SOGGA11 run on Sn4InNi2Y4 (space group P-1), neutral In_i center, 33-atom cell finished: density of states within about 0.4 eV of the Fermi level = 0.500 states/eV per atom
DFT-PBEsol run on Pb4HgSe4Te (space group I4mm) (remark: doubtful) finished: density of states within about 0.4 eV of the Fermi level = 0.165 states/eV per atom
DFT (r2SCAN) run on SnCuNiPd (space group I-4m2), Ga_Sn center, 1 in 8 finished: density of states within about 0.4 eV of the Fermi level = 0.402 states/eV per atom
DFT (r2SCAN) run on β′-Mg9Si5, Pt_Si center (site 3 of 3), 1 in 10 finished: density of states within about 0.4 eV of the Fermi level = 0.228 states/eV per atom
SOGGA run on Cr2Zr3N5 (space group C2/m), neutral V_Zr center (site 2 of 2), 30-atom cell finished: density of states within about 0.4 eV of the Fermi level = 0.263 states/eV per atom, spin polarisation near the Fermi level = -7.62 %, net spin moment of the cell = 14.27 μB, largest spin moment on one atom = 2.433 μB
rev-vdW-DF2 run on Mo2WTa2S10 (space group Cm) finished: density of states within about 0.4 eV of the Fermi level = 0.346 states/eV per atom
hybrid DFT (HSE06) run on Co4NbZr (space group F-43m) finished: density of states within about 0.4 eV of the Fermi level = 0.583 states/eV per atom, spin polarisation near the Fermi level = 37.48 %, largest spin moment on one atom = 1.875 μB
DFT-PBEsol run on NbRu2Al (space group Fm-3m) finished: density of states within about 0.4 eV of the Fermi level = 0.128 states/eV per atom
DFT-PBEsol run on Ni2Fe (space group P-62m), neutral V_Fe center (site 1 of 2), 27-atom cell finished: density of states within about 0.4 eV of the Fermi level = 1.006 states/eV per atom, spin polarisation near the Fermi level = -43.31 %, net spin moment of the cell = 32.46 μB, largest spin moment on one atom = 2.773 μB
LDA+SOC run on NbTa2Ti3GeSi2 (space group Amm2) finished: density of states within about 0.4 eV of the Fermi level = 0.780 states/eV per atom
HSEsol run on Ag2PdMg4 (space group R-3m) finished: density of states within about 0.4 eV of the Fermi level = 0.283 states/eV per atom
DFT-PBEsol run on C15 Pd2Ca, Na_Ca center, 12.5% Na finished: density of states within about 0.4 eV of the Fermi level = 0.484 states/eV per atom
DFT (r2SCAN) run on post-perovskite RuCaO3, Pt_Ru center, 1 in 6 finished: density of states within about 0.4 eV of the Fermi level = 0.577 states/eV per atom
rVV10 run on Ge2MnTe4 (space group R-3m), Sn_Mn center, 1 in 4 finished: density of states within about 0.4 eV of the Fermi level = 0.399 states/eV per atom, spin polarisation near the Fermi level = 13.65 %, net spin moment of the cell = 8.53 μB, largest spin moment on one atom = 3.249 μB
HISS run on Rh3Nb (space group Pm-3m), Ta_Rh center, 16.7% Ta finished: density of states within about 0.4 eV of the Fermi level = 0.454 states/eV per atom
DFT-PBEsol run on Al6GaZn5Hf4 (space group Cm), close pair (remark: doubtful: the average over energy may be far from the value at the Fermi level itself, and can even change the other way) finished: density of states within about 0.4 eV of the Fermi level = 0.274 states/eV per atom
r2SCAN+SOC run on InAg2Au3 (space group P-6m2) finished: density of states within about 0.4 eV of the Fermi level = 0.299 states/eV per atom
DFT (r2SCAN) run on Ta2TiZrN4 (space group Pmm2), neutral Ta_Ti center, 32-atom cell finished: density of states within about 0.4 eV of the Fermi level = 0.340 states/eV per atom
DFT (r2SCAN) run on SnV3Ta2 (space group P63/mmc), neutral Ta_Sn center, 36-atom cell finished: density of states within about 0.4 eV of the Fermi level = 0.960 states/eV per atom
DFT-PBEsol run on Sn3Pd2Mg8 (space group Cmmm), neutral V_Mg center (7-fold site), 26-atom cell finished: density of states within about 0.4 eV of the Fermi level = 0.346 states/eV per atom
AM05 run on NiMgP (space group P63/mmc) finished: density of states within about 0.4 eV of the Fermi level = 0.477 states/eV per atom
r2SCAN+SOC run on Ni3Ti-type Pt3Ti, Mo_Ti center (site 1 of 2), 1 in 8 finished: density of states within about 0.4 eV of the Fermi level = 0.572 states/eV per atom
WC run on Sn2BaGe (space group I-42m) finished: density of states within about 0.4 eV of the Fermi level = 0.482 states/eV per atom
HSE12 run on Hf4In2ScN7 (space group C2/m), Ge_In center, 1 in 4 finished: density of states within about 0.4 eV of the Fermi level = 0.115 states/eV per atom